Simulation summary

At the rev-vdW-DF2 level, MoOBr2* on the Si-terminated hexagonal MoSi2(10-11) surface shows a nearest-neighbour Mo_ads–Si_surf distance of 2.40 Å, a minimum Mo-Mo bond length between adsorbate and surface of 2.56 Å, a nearest-neighbour Br_ads–Si_surf distance of 2.49 Å, a nearest-neighbour O_ads–Si_surf distance of 1.72 Å, a nearest-neighbour O_ads–Mo_surf distance of 2.15 Å and a max. Mo-Br bond length (adsorbate) of 2.71 Å.